We ran DFT-HSE06 on a (110) surface slab of AuZn₂Ga (≈7 Å thick, Au → Ni substitution at the outermost Au sites) (remark: doubtful) and found that its near-Fermi-level density of states (DOS, window half-width ≈ 0.2 eV) is 0.358 states/eV per atom.
When BiSb₃Te₆ (Imm2, No. 44) is calculated with SCAN+rVV10, the near-Fermi-level density of states (DOS, window half-width ≈ 0.2 eV) is 0.645 states/eV per atom.
We ran HSE03 on a (0001) film of CoCu4 (about 10 Å thick ({111} on the underlying cubic axes), with Ag for the outermost Cu) and found that its near-Fermi-level density of states (DOS, window half-width ≈ 0.2 eV) is 0.262 states/eV per atom, its spin polarization near the Fermi level is -4.56 % and its max. atomic spin moment m_s is 2.111 Bohr magnetons.
When a (100) film of YAu (about 11 Å thick, with Ag for the outermost Au) is calculated with DFT (LDA), the near-Fermi-level density of states (DOS, window half-width ≈ 0.2 eV) is 0.683 states/eV per atom.